Computed values

We ran LAK on r2SCAN geometries on an O atom (bonded to 2 In and 2 Zn; 3.40 Å from the defect) at interstitial H (charge -1; as a hydroxyl; nearest metals Ga at 2.3 Å, Zn at 2.5 Å, Zn at 2.5 Å, Zn at 2.5 Å and Ga at 2.6 Å) in amorphous In-Ga-Zn-O (In:Ga:Zn = 4:2:3) (remark: such values missed their lab check; a learned potential made the glass; it may ionize in a larger cell; metals trap two of the electrons, and in HSE06 such forms are almost never as stable as charge +1) and found that its ¹⁷O quadrupolar coupling constant C_Q is -2.02 MHz. We ran r2SCAN on an O atom (bonded to 2 In and 1 Zn; to 3 In without the defect; 3.84 Å from the defect) at interstitial H (charge +1; as a hydroxyl; nearest metals Zn at 2.3 Å, Zn at 2.4 Å, In at 2.6 Å, In at 2.6 Å and In at 2.8 Å) in amorphous In-Ga-Zn-O (In:Ga:Zn = 3:1:2) (remark: such values missed their lab check; a learned potential made the glass) and found that its ¹⁷O quadrupolar coupling constant C_Q is 4.42 MHz and its electric-field-gradient (EFG) asymmetry η is 0.75.